First-principles data

## Pd3Ni3GeSi2 [P3]
AM05 results
density of states within about 0.4 eV of the Fermi level: 0.274 states/eV per atom

## cubic silver thioarsenate (Ag3AsS4) [P-43m], substitutional Si on the As site (Si_{As}), 1 out of 4
DFT-r2SCAN results
remark: doubtful
density of states within about 0.4 eV of the Fermi level: 0.179 states/eV per atom

## CaF2-type nickel disilicide, substitutional Bi on the Si site (Bi_{Si}), x_Bi = 12.5%
DFT (LDA) results
density of states within about 0.4 eV of the Fermi level: 0.350 states/eV per atom

## tetragonal Cr2BaAs2 [I4/mmm], substitutional Mn on the Cr site (Mn_{Cr}), 1 out of 10
DFT-PBEsol results
remark: not the ground state
density of states within about 0.4 eV of the Fermi level: 0.885 states/eV per atom
spin polarisation near the Fermi level: 3.73 %
net spin moment of the cell: 18.15 μB
largest spin moment on one atom: 2.269 μB

## rhombohedral Zr2Hf3C5 [R-3m], substitutional Sc on the Zr site (Sc_{Zr}), x_Sc = 16.7%
DFT-PBE results
density of states within about 0.4 eV of the Fermi level: 0.164 states/eV per atom

## MgAlB4 [Immm], neutral Al vacancy, 24-atom cell
revTPSS results
density of states within about 0.4 eV of the Fermi level: 0.211 states/eV per atom

## tetragonal Ti4CN3 [P4/mmm]
DFT-PBE results
density of states within about 0.4 eV of the Fermi level: 0.362 states/eV per atom

## ZrCo2 [Fd-3m], neutral Co-on-Zr antisite, 24-atom cell
DFT (LDA) results
density of states within about 0.4 eV of the Fermi level: 1.406 states/eV per atom
spin polarisation near the Fermi level: -11.25 %
net spin moment of the cell: 2.695 μB
largest spin moment on one atom: 0.805 μB